Calculated properties

Compound, Symmetry, Theory, Remark, Lowest zone-centre optic mode frequency (negative when imaginary) [1/cm]
C13H16Ru, P-1, r²SCAN+D3(BJ), -, 32.92
Ga2U, P6/mmm, BEEF-vdW, doubtful: the cell's symmetry or starting geometry may have kept it from a lower structure, 114.8